YSc2Ga2N5 (R-3m), neutral Y-on-Sc antisite defect (Y_Sc), vs. pure elements, 30 atoms/cell
functional: SevenNet-0 (machine-learned potential)
E_form: 0.80 eV

ordered Hf0.125Ti0.875Si (Pm), neutral Si monovacancy (V_Si) (site 8 of 8), vs. pure elements, 32 atoms/cell
functional: r2SCAN
E_form: 2.69 eV

Ru2CoAl3 (Cmmm), neutral Ru monovacancy (V_Ru), vs. pure elements, 24 atoms/cell
functional: PBEsol
E_form: 1.63 eV

Pb4SSe2Te (Pmm2), neutral Se monovacancy (V_Se) (site 2 of 2), vs. pure elements, 32 atoms/cell
functional: optB88-vdW
E_form: 2.26 eV

ZrNbN2 (P-6m2), neutral Zr-on-Nb antisite defect (Zr_Nb), vs. pure elements, 36 atoms/cell
functional: PET-OMat-S (machine-learned potential)
E_form: -1.38 eV

TiZrN2 (P4/mmm), neutral H interstitial, 32-atom cell, from the pure elements
functional: PBE
E_form: 1.73 eV

RbMnSb (P4/nmm), neutral H interstitial (H_i), -1.5% biaxial strain in the (001) plane of the ordered structure, 24-atom supercell, referenced to the pure elements
functional: PBEsol
E_form: 0.40 eV

ordered InTe0.5Se0.5 (P1), neutral Te monovacancy (V_Te) (site 2 of 4), vs. pure elements, 32 atoms/cell
functional: PBE+D3(BJ)
E_form: 1.42 eV

Nb2HfO6 (P4_2/mnm), neutral Nb monovacancy (V_Nb), vs. pure elements, 36 atoms/cell
functional: WC
remark: doubtful: it includes the strain energy of another functional's geometry
E_form: 2.20 eV

AlB2N2P (Cm), neutral Al vacancy, 36-atom cell, from the pure elements
functional: PBE+D3(BJ)
E_form: 5.42 eV

GaAlN2 (Cm), neutral Ga-on-Al antisite (site 2 of 3), 36-atom cell, from the pure elements
functional: SevenNet-l3i5+D3(BJ) (machine-learned potential)
E_form: 1.88 eV

Cu2GaAlO4 (P-3m1), neutral Ga vacancy, 32-atom cell, from the pure elements
functional: PBE
remark: doubtful: it includes the strain energy of another functional's geometry
E_form: 6.28 eV

Ga4Te2SeS (P3m1), neutral Ga-on-Te antisite (site 1 of 2), 32-atom cell, from the pure elements
functional: BLYP+D3
remark: doubtful: it includes the strain energy of another functional's geometry
E_form: 1.56 eV

MgGeN2 (P3m1), neutral Ge-on-Mg antisite defect (Ge_Mg), +1.6% biaxial strain in the (0001) plane of the ordered structure, 36-atom supercell, referenced to the pure elements
functional: LDA
remark: doubtful: it includes the strain energy of another functional's geometry
E_form: 1.50 eV

In4AlP3Sb2 (Cm), neutral Al-on-In antisite (site 2 of 4), 30-atom cell, from the pure elements
functional: PBE
remark: doubtful: it includes the strain energy of another functional's geometry
E_form: -0.45 eV

LaY (R3m), neutral La monovacancy (V_La) (site 1 of 3), supercell size: 24 atoms, chemical potential limit: Y-rich
functional: PET-OMAD-S (machine-learned potential)
E_form: 0.86 eV

ordered Mg0.6Zn0.4O (R-3m), neutral Mg monovacancy (V_Mg) (site 2 of 2), vs. pure elements, 40 atoms/cell
functional: PBEsol
E_form: 7.74 eV

Ga2NAs (P3m1), neutral interstitial As (As_i), vs. pure elements, 36 atoms/cell
functional: PBE
E_form: 1.65 eV

In2Al3P2As3 (R3m), neutral In-on-As antisite (site 1 of 3), 30-atom cell, from the pure elements
functional: PET-MAD-S 1.6+D3(BJ) (machine-learned potential)
E_form: 2.85 eV

ordered MgS0.5Se0.5 (R3m), neutral Mg monovacancy (V_Mg) (next to 3 S and 1 Se), vs. pure elements, 32 atoms/cell
functional: PBEsol
remark: doubtful: it includes the strain energy of another functional's geometry
E_form: 5.79 eV

Au4PbBi (F-43m), neutral Pb monovacancy (V_Pb), vs. pure elements, 24 atoms/cell
functional: MACE-MPA-0 (machine-learned potential)
E_form: 0.71 eV

Zn4Se2TeS (I-42m), neutral Se-on-S antisite, 32-atom cell, from the pure elements
functional: PET-OMat-S (machine-learned potential)
E_form: 0.19 eV

In5Al3N8 (Cm), neutral In vacancy (site 3 of 5), 32-atom cell, from the pure elements
functional: PBE+D3
remark: doubtful: it includes the strain energy of another functional's geometry
E_form: 5.93 eV

η2-AlCu (C2/m), neutral Al vacancy (next to 6 Al and 6 Cu), 30-atom cell, Cu-rich
functional: PBEsol
E_form: 0.74 eV